Calculations on Ti₁₀TaNbSb₄ (I-42m, #121) with LDA (remark: doubtful: it includes the strain energy of another functional's geometry) yield a mixing enthalpy with respect to P-4m2 Ti₅TaSb₂ and P-4m2 Ti₅NbSb₂ of -0.364 meV/atom.
Calculations on Ag substituting for Pd in BaPdRhGe2 (I-4m2) (1 in 5) with PBEsol yield an average DOS within approximately ±0.4 eV of the Fermi level of 0.658 states/eV per atom.
With HSE06, we obtain for the (110) surface of NbPdSi (Pnma) (6.5 Å film) a work function φ of 4.16 eV.
With PBEsol, we obtain for MgSc₂Ni (P4/mmm, #123) a V/N of 19.0 Å3/atom.
Calculations on the (100) surface of InAl5As6 (C2) (12.2 Å film) with HSE06 yield a calculated energy gap of 1.71 eV.
Calculations on the (0 1 0) surface of AgBi₂O₃F (P2₁/m, #11) (8.9 Å slab) with r²SCAN yield an electron affinity of 2.97 eV.
With HSE06, we obtain for a neutral Al vacancy (6-fold site) in In6Al7 (R-3m) (26-atom cell) an average DOS within approximately ±0.4 eV of the Fermi level of 0.362 states/eV per atom.
With r2SCAN+SOC, we obtain for the (0 0 1) surface of CaRhSn₂ (Cmcm, #63) (7.5 Å slab) a work function φ of 4.02 eV.
Calculations on the neutral sulfur vacancy (V_S) in a sheet of Ga₂TeS (32 atoms/cell) with r²SCAN yield a thickness between the outermost atoms of 5.209 Å, an average displacement of first-nearest-neighbor atoms away from the defect site of -0.250 Å and a largest displacement of a host atom of 0.684 Å.
With HSE06, we obtain for the (0 1 0) surface of Ti₂Ta₂Zn (Fmmm, #69) (8.7 Å slab) a calculated energy gap of 0.00 eV.
Calculations on the (1 0 0) surface of AgZnPO₄ (I-4, #82) (12.8 Å slab) with HSE06 yield an IP of 8.02 eV.
With PBEsol, we obtain for PtCoCu₂ (I-4m2, #119) an average DOS within approximately ±0.4 eV of the Fermi level of 0.982 states/eV per atom, a spin polarization ratio near the Fermi energy of -63.82 %, a Voigt–Reuss–Hill shear modulus of 72.25 GPa, an E_VRH of 194.4 GPa, a largest local spin magnetic moment μ_spin of 1.739 μ_B and a mixing enthalpy with respect to I4/mmm PtCu₃ and I4/mmm PtCo₃ of 97.86 meV/atom.
Calculations on ScTe (Fm-3m) with rMS-RPBEl yield a calculated energy gap of 0.00 eV.
With BEEF-vdW, we obtain for the (001) surface of HfNbSn (I4/mmm) (7.6 Å film) (remark: doubtful: it includes the strain energy of another functional's geometry) a surface energy γ of 1.14 J/m^2.
Calculations on a neutral silicon-on-nickel antisite defect (Si_Ni) in ScRuNiSi₂ (I-4m2, #119) (supercell size: 25 atoms, reference: pure elements) with LDA (remark: doubtful: it includes the strain energy of another functional's geometry) yield an energy of formation of 1.23 eV.
With optPBE-vdW, we obtain for a neutral bismuth-on-magnesium antisite defect (Bi_Mg) in Mg₂BiO₄ (I4₁/amd, #141) (28 atoms/cell) an average DOS within approximately ±0.4 eV of the Fermi level of 0.211 states/eV per atom.
With vdW-DF2, we obtain for the (100) surface of Pt5NiGeSi2 (I-4m2) (3.9 Å film) (remark: doubtful: it includes the strain energy of another functional's geometry) a surface energy γ of 0.94 J/m^2.
With PBEsol, we obtain for a neutral selenium-on-tellurium antisite defect (Se_Te) (site 3 of 5) in Zn₈Se₃Te₅ (Cm, #8) (32 atoms/cell) an average displacement of first-nearest-neighbor atoms away from the defect site of -0.120 Å and a largest displacement of a host atom of 0.126 Å.
Calculations on RbSmC₂O₆ (C2/c, #15) with HISS yield a largest local spin magnetic moment μ_spin of 4.895 μ_B.
Calculations on the (10-10) surface of Fe₃Al₂Si (P6₃/mmc, #194) (12.4 Å slab) with HSE06 yield a work function φ of 4.40 eV.
Calculations on arsenic replacing silicon (As_Si) (next to 4 Hf, 2 Si and 3 Zr) in HfZrSi₂ (Amm2, #38) (on 1 of 12 sublattice sites) with SCAN yield an average DOS within approximately ±0.4 eV of the Fermi level of 0.353 states/eV per atom.
With HSE06, we obtain for the (1 1 0) surface of ε-Ti₂N (P4₂/mnm, #136) (10.4 Å slab) (remark: doubtful: it includes the strain energy of another functional's geometry) a surface energy γ of 2.62 J/m^2.
Calculations on the neutral molybdenum vacancy (V_Mo) (next to 8 Ta) in TiTa₂Mo₃ (P4/mmm, #123) (24 atoms/cell) with PBEsol yield an average DOS within approximately ±0.4 eV of the Fermi level of 1.131 states/eV per atom.
With PBEsol, we obtain for W substituting for Cu in CuPN2 (I-42d) (1 in 8) (remark: doubtful: the moment doesn't fit the electron count, so bands are partly filled on this k-mesh) a net spin magnetisation per cell of 2.631 μ_B and a largest local spin magnetic moment μ_spin of 0.991 μ_B.